Calculated properties

According to HSE, Ga<sub>Si</sub>–Ni<sub>i</sub> in diamond cubic Si (charge 0, spin 1/2, about Cs symmetry, nucleus: Si with 4 Si at 2.36 Å, 5.88 Å from the atom with the most spin, mean of 2 alike) (remark: the isotropic part lacks core polarization) has a ²⁹Si principal hyperfine coupling constant (smallest in magnitude) of -8.14 MHz, a ²⁹Si A-tensor principal component of second-largest magnitude of -8.50 MHz and a largest-magnitude principal value of the ²⁹Si hyperfine tensor of -14.2 MHz.
According to HSE, Nb<sub>Si</sub> in zinc-blende Si<sub>0.5</sub>Ge<sub>0.5</sub> (an ordered alloy, charge -1, spin 1, about Td symmetry, nucleus: Si with 4 Ge at 2.39 to 2.40 Å, 7.87 Å from the atom with the most spin, mean of 12 alike) (remark: the isotropic part lacks core polarization) has a ²⁹Si principal hyperfine coupling constant (smallest in magnitude) of -0.47 MHz, a ²⁹Si A-tensor principal component of second-largest magnitude of -0.63 MHz and a largest-magnitude principal value of the ²⁹Si hyperfine tensor of -0.68 MHz.